crystal	symmetry	system	method	remark	result
Mg6IrBi2	P31m	neutral Bi-on-Mg antisite (9-fold site), 27-atom cell, from the pure elements	HSE06	doubtful: it includes the strain energy of another functional's geometry	formation energy E_f 0.68 eV
ordered Cd0.5Hg0.5S	Pmc21	Te_S defect (site 2 of 2), 1 of 16 replaced	MACE-MPA-0+D3(BJ) (machine-learned potential)	-	energy of substitution 0.64 eV
Ca2Ni3O8 (110)	C2/m	5.0 Å thick film	r²SCAN+rVV10	-	theoretical minimum direct band gap 0.423 eV
La2ZnVO6 (11-20)	R-3	8.4 Å thick film	HSE06	-	ionization potential 5.66 eV
HfIrCu4	F-43m	Nb substituting for Hf, 1 in 4	HSE06	-	density of states N(E) averaged over approximately EF ± 0.4 eV 0.446 states/eV per atom
MnCoB2 (010)	Pmc21	4.0 Å thick film	SevenNet-0 (machine-learned potential)	-	surface energy σ 2.46 J/m²
Sc3PtC	Imma	neutral Pt_Sc defect (15-fold site), 30-atom supercell, referenced to the pure elements	MACE-MPA-0 (machine-learned potential)	-	formation energy E_f 0.33 eV
CoC14N2H18O5	Pm	-	HLE17	-	highest spin magnetic moment among all atomic sites 0.993 μ_B
ScZnCrO4	Imma	-	SOGGA	-	highest spin magnetic moment among all atomic sites 2.666 μ_B
Y2Pd6Sb3	P-62m	-	PBEsol	-	lowest q = 0 optical phonon frequency ν_opt (minus sign if imaginary) 61.15 1/cm
OsAl	-	(110) slab, ~11 Å thick, outermost Os replaced by Fe	HSE06	-	total magnetic moment per atom 0.53 μB/atom
Ba2Sr6Ca (001)	C2/m	11.9 Å thick film	HSE06	-	density of states N(E) averaged over approximately EF ± 0.2 eV 1.282 states/eV per atom
In4GaAlN6	R3	-	r2SCAN	-	unit-cell parameter a 5.897 Å; c-axis lattice parameter 16.61 Å
Zn3Cd3S4Se2	P1	-	HSE06	-	theoretical Eg 2.17 eV
Ni2Cu3Al3	P-62m	neutral Al_Ni defect, supercell size: 24 atoms	HSE06	-	density of states N(E) averaged over approximately EF ± 0.4 eV 0.151 states/eV per atom
Sr2ZnPBi	P21/m	-	HISS+SOC	doubtful	CBM effective mass 0.13 m0
Ag2TeSe4	Pbam	P_Se defect (2-fold site), 1 of 16 replaced	mBEEF	doubtful: the cells may differ in a second way, such as a distortion that only some of them made, so their differences needn't come from the stated change	density of states N(E) averaged over approximately EF ± 0.4 eV 0.384 states/eV per atom
Y8BTe4Se3	R-3m	S substituting for Te (site 1 of 2), 1 in 8	r²SCAN+SOC	-	density of states N(E) averaged over approximately EF ± 0.4 eV 0.344 states/eV per atom
HfZrSnS6	R3	ultrathin sheet, 1 ML	HSE06+D3	-	theoretical Eg 1.62 eV
YScAgCu	F-43m	-	HSE06	-	density of states N(E) averaged over approximately EF ± 0.2 eV 0.556 states/eV per atom
MgAg2SnSe4	I-42m	Pb_Ag defect, 1 of 10 replaced	PBEsol	-	energy of substitution 0.40 eV
SrCa2TeO6	R-3	-	rMS-RPBEl	-	theoretical largest gap near EF 3.999 eV; theoretical highest occupied to lowest unoccupied eigenvalue gap 3.999 eV
Si2C	P2/m	-	M11-L	-	density of states N(E) averaged over approximately EF ± 0.4 eV 0.110 states/eV per atom
Sc3FeC3	Cmcm	-	PBEsol+DMFT	-	largest lasting magnetic moment of any d shell in the paramagnetic regime 0.467 μ_B; largest instantaneous d-shell moment m_inst 1.766 μ_B